First-principles data

Mg<sub>4</sub>Pd<sub>3</sub>In (P4/mmm, tetragonal) / HSE06 hybrid DFT (remark: doubtful: it includes the strain energy of another functional's geometry) / E<sub>f</sub> -0.68 eV/atom
C<sub>5</sub>H<sub>12</sub>Se<sub>4</sub> (I-4, tetragonal) / DFT-LDA (remark: doubtful: it includes the strain energy of another functional's geometry) / E<sub>f</sub> -0.05 eV/atom
Mo<sub>3</sub>Ru<sub>3</sub>AgAl (Pmm2, orthorhombic) / r2SCAN meta-GGA / E<sub>f</sub> 0.17 eV/atom
Al<sub>3</sub>Ni<sub>4</sub> (I4/mmm, tetragonal) / PET-OMat-S (machine-learned potential) / E<sub>f</sub> -0.41 eV/atom
Pt<sub>4</sub>Cu<sub>3</sub> (R3, rhombohedral) / r2SCAN meta-GGA / E<sub>f</sub> -0.14 eV/atom
LaGaB2O6 (R-3) / HSE06 hybrid DFT (remark: doubtful: it includes the strain energy of another functional's geometry) / E<sub>f</sub> -2.76 eV/atom
CaZn<sub>2</sub>Si<sub>2</sub> (I4/mmm, tetragonal) / DFT (PBEsol) / E<sub>f</sub> -0.32 eV/atom
Mg<sub>2</sub>Al<sub>2</sub>S<sub>3</sub>Te<sub>2</sub> (P-3m1, trigonal) / rev-vdW-DF2 / E<sub>f</sub> -1.08 eV/atom
Pt<sub>5</sub>Ge (C2/m, monoclinic) / MACE-MPA-0 (machine-learned potential) / E<sub>f</sub> -0.20 eV/atom
C<sub>3</sub>H<sub>9</sub>IPb (P2<sub>1</sub>/m, monoclinic) / PET-OMAD-S+D3(BJ) (machine-learned potential) / E<sub>f</sub> -0.09 eV/atom
SnPtS<sub>4</sub> (P-4m2, tetragonal) / DFT (PBEsol) / E<sub>f</sub> -0.45 eV/atom
TlInMnSnI<sub>6</sub> (R3, rhombohedral) / WC (remark: doubtful: it includes the strain energy of another functional's geometry) / E<sub>f</sub> -0.58 eV/atom
C<sub>10</sub>H<sub>12</sub>N<sub>2</sub>O<sub>8</sub>Se<sub>2</sub> (P-1, triclinic) / rVV10 / E<sub>f</sub> -0.28 eV/atom
Ba<sub>2</sub>Au<sub>5</sub>BiSb<sub>2</sub> (P-4m2, tetragonal) / vdW-DF3-opt2 (remark: doubtful: it includes the strain energy of another functional's geometry) / E<sub>f</sub> -0.43 eV/atom
ordered ZnSe<sub>0.2</sub>Te<sub>0.8</sub> (I-4, tetragonal) / WC (remark: doubtful: it includes the strain energy of another functional's geometry) / E<sub>f</sub> -0.45 eV/atom
BeZnSi<sub>2</sub>As<sub>4</sub> (I-42m, tetragonal) / HSE06 hybrid DFT (remark: doubtful: it includes the strain energy of another functional's geometry) / E<sub>f</sub> -0.27 eV/atom
Nb<sub>6</sub>MgPd<sub>3</sub> (Amm2, orthorhombic) / HSE06 hybrid DFT / E<sub>f</sub> -0.27 eV/atom
TiW<sub>2</sub>Se<sub>4</sub>Te<sub>2</sub> (P3m1, trigonal) / HSE06 hybrid DFT (remark: doubtful: it includes the strain energy of another functional's geometry) / E<sub>f</sub> -0.57 eV/atom
NaAlTiSe4 (I-4) / SCAN / E<sub>f</sub> -1.11 eV/atom
CaIn2 (R-3m) / RPA@r2SCAN / E<sub>f</sub> -0.21 eV/atom
Ta<sub>5</sub>Sn<sub>2</sub>C<sub>3</sub> (R-3m, rhombohedral) / r2SCAN meta-GGA / E<sub>f</sub> -0.45 eV/atom
CsMg<sub>4</sub>SbBi<sub>2</sub> (P4/mmm, tetragonal) / r2SCAN+D3(BJ) (remark: doubtful: it includes the strain energy of another functional's geometry) / E<sub>f</sub> -0.55 eV/atom
RhCu<sub>5</sub> (P-3m1, trigonal) / WC (remark: doubtful: it includes the strain energy of another functional's geometry) / E<sub>f</sub> 0.04 eV/atom
Co<sub>3</sub>Pd<sub>2</sub>Fe<sub>3</sub> (P3m1, trigonal) / DFT (PBEsol) / E<sub>f</sub> 0.13 eV/atom
Nb<sub>5</sub>In<sub>11</sub> (P4mm, tetragonal) / MACE-MPA-0 (machine-learned potential) / E<sub>f</sub> 0.14 eV/atom
LuScGe<sub>2</sub>O<sub>7</sub> (C2, monoclinic) / r2SCAN meta-GGA / E<sub>f</sub> -2.82 eV/atom
ZrCoGe<sub>2</sub> (P4/nmm, tetragonal) / r2SCAN meta-GGA / E<sub>f</sub> -0.51 eV/atom
Na<sub>3</sub>TaS<sub>4</sub> (I-42m, tetragonal) / HSE06 hybrid DFT / E<sub>f</sub> -1.22 eV/atom
Rh4NiPt5 (P3m1) / DFT (PBEsol) / E<sub>f</sub> 0.06 eV/atom
Ir2Ga5 (C2/c) / HSE06 hybrid DFT / E<sub>f</sub> -0.53 eV/atom
La<sub>3</sub>Cu<sub>2</sub> (I4/mmm, tetragonal) / SevenNet-l3i5 (machine-learned potential) (remark: doubtful: it relaxed to a cell whose proportions differ from the given one's by over 8%) / E<sub>f</sub> -0.13 eV/atom
Co<sub>3</sub>Cu<sub>3</sub>Sn<sub>2</sub> (Pmmm, orthorhombic) / DFT (PBEsol) / E<sub>f</sub> 0.08 eV/atom